DFT results

Formula & System & Theory & Remark & Hydrogen binding energy with respect to interstitial H 4.7 Å into amorphous InGaZnO$_4$ (positive = bound), Fermi level at the valence-band maximum of amorphous InGaZnO$_4$ [eV] \\
\hline
a Ga vacancy with added H near the interface of amorphous Al2O3 on amorphous InGaZnO4 & 2.2 Å into the amorphous InGaZnO4 from interface 1 & hybrid DFT (HSE06) & one site in one model; includes a wider rearrangement of the stack; the passivant doesn't stay bonded at the defect; an unsure charge correction; not checked against measurements & 0.14 \\